First-principles data

Crystal; Space group; Case; Theory; Remark; Theoretical E_g [eV]; experiment
MgSiO3; R3c; -; LDA (VWN); -; 5.44; MgSiO3 (enstatite, Pbca): band gap = 8.8 eV (300 K, normal-incidence specular reflectance)
tungsten molybdenum oxide (WMoO4); P-6m2; -; DFT-PBEsol; -; 0.43; -
chromium niobium sulfide (CrNbS4); -; 2D slab; DFT (LDA); not the ground state; 0.00; -
hafnium zirconium oxide (Hf3ZrO8); I-42m; -; DFT-PBEsol; -; 4.33; -